TiNbMo₄Ru₂ intermetallic (R3̄m), (101̄0) face, 5.1 Å film / hybrid DFT (HSE06) / work function 3.92 eV
eta-trimanganese dinitride, (101) face, 8.2 Å film / DFT-PBEsol (remark: not the ground state; doubtful) / work function 4.41 eV
Ta₃Cr intermetallic, (110) slab, about 9 Å thick, with W for the outermost Cr / hybrid DFT (HSE06) / work function 4.97 eV
Sc₂TeS (P6₃/mmc), (112̄0) face, 9.5 Å film / DFT (r2SCAN) / work function 3.27 eV
Rh₃GeBi₂ (Cmc2₁), (100) face, 17.4 Å film / HISS / work function 4.51 eV
AgZnGa, (11-20) film, about 9 Å thick, with Au for the outermost Ag / DFT (r2SCAN) / work function 4.57 eV
epsilon-Ti2N (P42/mnm), (101) surface, 10.2 Å film / DFT-PBEsol / work function 3.08 eV
niobium molybdenum selenide (Nb₂MoSe₆) (C2/m), two-dimensional structure, 2 layers / HISS / work function 5.58 eV